{"formula": "Mo31SiS64", "sg": "P-6m2", "xc": "r2SCAN+rVV10", "magnetic moment [Bohr magnetons per atom]": 0.00}
{"formula": "gurimite (Ba₃V₂O₈)", "xc": "r2SCAN+U", "magnetic moment [Bohr magnetons per atom]": 0.00}
{"formula": "Sr₂₄V₁₅SbO₆₄", "sg": "R3m", "xc": "DFT (r2SCAN)", "magnetic moment [Bohr magnetons per atom]": 0.00}
{"formula": "Tl₂MoF₅", "sg": "Pnma", "xc": "r2SCAN+U", "magnetic moment [Bohr magnetons per atom]": 0.00}
{"formula": "HfZr2C3", "sg": "P-3m1", "xc": "DFT (r2SCAN)", "magnetic moment [Bohr magnetons per atom]": 0.00}
{"formula": "Mg₇PdV₈O₁₆", "sg": "P-1", "xc": "hybrid DFT (HSE06)", "magnetic moment [Bohr magnetons per atom]": 0.00}
{"formula": "CuHf₁₅O₃₂", "sg": "P1", "xc": "DFT (r2SCAN)", "remark": "the magnetic order is undecided", "magnetic moment [Bohr magnetons per atom]": 0.06}
{"formula": "FeNb₃Se₆", "sg": "P6₃22", "xc": "DFT (r2SCAN)", "magnetic moment [Bohr magnetons per atom]": 0.00}
{"formula": "Ag₈Mg₃Ga₄WF₂₈", "sg": "P1", "xc": "DFT (r2SCAN)", "magnetic moment [Bohr magnetons per atom]": 0.00}
{"formula": "Li7W5O16", "sg": "Cm", "xc": "DFT (r2SCAN)", "remark": "the magnetic order is undecided", "magnetic moment [Bohr magnetons per atom]": 0.04}
{"formula": "Zr₂B", "sg": "P-6m2", "xc": "DFT (r2SCAN)", "magnetic moment [Bohr magnetons per atom]": 0.00}
{"formula": "RbTi₂OSe₂", "sg": "P4/mmm", "xc": "DFT (r2SCAN)", "magnetic moment [Bohr magnetons per atom]": 0.00}
{"formula": "M'-type TmTaO₄", "xc": "r2SCAN+rVV10", "remark": "4f moments left out", "magnetic moment [Bohr magnetons per atom]": 0.00}
{"formula": "MnBe₃", "sg": "P4/mmm", "xc": "DFT (r2SCAN)", "magnetic moment [Bohr magnetons per atom]": 0.00}
{"formula": "Ba₂SrIn₂O₆", "sg": "I4/mmm", "xc": "DFT (r2SCAN)", "magnetic moment [Bohr magnetons per atom]": 0.00}
{"formula": "ordered In₀.₂₅Ga₀.₇₅N", "sg": "Pmn2₁", "xc": "r2SCAN+rVV10", "magnetic moment [Bohr magnetons per atom]": 0.00}
{"formula": "ReBe₁₆Sn₇Ge₈As₃₂", "sg": "P-4", "xc": "DFT (r2SCAN)", "magnetic moment [Bohr magnetons per atom]": 0.00}
{"formula": "Sc₃Ag₄Al₄", "sg": "Immm", "xc": "DFT (LDA)", "magnetic moment [Bohr magnetons per atom]": 0.00}
{"formula": "AgHg₈Zn₇O₁₆", "sg": "P-1", "xc": "r2SCANh", "magnetic moment [Bohr magnetons per atom]": 0.00}
{"formula": "Sc₅SiS₄", "sg": "I4/m", "xc": "DFT (r2SCAN)", "magnetic moment [Bohr magnetons per atom]": 0.00}
{"formula": "Ag2ZnSiSe4", "sg": "Pmn21", "xc": "hybrid DFT (HSE06)", "magnetic moment [Bohr magnetons per atom]": 0.00}
{"formula": "Sc₁₅W₁₆MoN₄₈", "sg": "P1", "xc": "DFT (r2SCAN)", "magnetic moment [Bohr magnetons per atom]": 0.00}
{"formula": "La₄AuCl₃", "sg": "R-3m", "xc": "r2SCAN+rVV10", "magnetic moment [Bohr magnetons per atom]": 0.00}
{"formula": "Ti₄Ga₃Ge₅", "sg": "I-4m2", "xc": "DFT (r2SCAN)", "magnetic moment [Bohr magnetons per atom]": 0.00}
{"formula": "Mg₃₁VO₃₂", "sg": "Pm-3m", "xc": "r2SCAN0", "remark": "the magnetic order is undecided", "magnetic moment [Bohr magnetons per atom]": 0.05}
{"formula": "Zr₃S₄", "sg": "Cmmm", "xc": "DFT (r2SCAN)", "magnetic moment [Bohr magnetons per atom]": 0.00}
{"formula": "Fe₃Co₄Al", "sg": "Im-3m", "xc": "DFT (r2SCAN)", "magnetic moment [Bohr magnetons per atom]": 1.86}
{"formula": "LiAu₃Ga", "sg": "P2₁/m", "xc": "DFT (r2SCAN)", "magnetic moment [Bohr magnetons per atom]": 0.00}
{"formula": "SrY₂O", "sg": "R-3m", "xc": "r2SCANh", "magnetic moment [Bohr magnetons per atom]": 0.00}
{"formula": "Ta₂V₃Os", "sg": "P6₃/mmc", "xc": "DFT (r2SCAN)", "magnetic moment [Bohr magnetons per atom]": 0.00}
{"formula": "YV₃O₉", "sg": "C2/c", "xc": "hybrid DFT (HSE06)", "magnetic moment [Bohr magnetons per atom]": 0.00}
{"formula": "NiPd₃Sb₂", "sg": "Cmc2₁", "xc": "DFT (r2SCAN)", "magnetic moment [Bohr magnetons per atom]": 0.00}